Calculated properties

Formula & System & Method & Remark & Result \\
\hline
MFM capacitor at V = 0 (film: Pca21 Hf0.5Zr0.5O2 (001), both electrodes: TaN (111) with Ta termination) & 8 cation planes thick, ordered alloy, rock-salt TaN strained to fit the film, abrupt single-domain model, polarization counted from cubic fluorite, with 1/2 O removed and 1/2 N added for each outermost cation at its top interface, polarized toward the top interface & RPBE on r²SCAN+rVV10 geometries & not checked against measurements; an electrode reconstructed; an electrode reconstructed in the reference capacitor; includes any change in the interface's reconstruction & energy change from the stoichiometric interface (relative to O2 and N2 at 0 K, uncorrected) 2.36 eV per O replaced \\
a shorted capacitor of polar (Pca21) ZrO2 (001) between W(110) electrodes & 8 cation planes thick, bcc W strained to fit the film, abrupt single-domain model, polarization counted from cubic fluorite, with 1/2 O removed and 1/2 F added for each outermost cation at its top interface, polarized away from the top interface & LDA on r²SCAN+rVV10 geometries & not checked against measurements; includes any change in the interface's reconstruction & energy change from the stoichiometric interface (relative to O2 and F2 at 0 K, uncorrected) 0.55 eV per O replaced \\
short-circuited Ru(0001)/ZrO2(111)/Ru(0001) capacitor with a polar Pca2_1 film & 6 cation planes thick, hcp Ru strained to fit the film, abrupt single-domain model, polarization counted from cubic fluorite, with 1/2 O removed and 1/2 N added for each outermost cation at its top interface, polarized toward the top interface & r²SCAN+rVV10 & not checked against measurements; includes any change in the interface's reconstruction & energy change from the stoichiometric interface (relative to O2 and N2 at 0 K, uncorrected) 2.00 eV per O replaced \\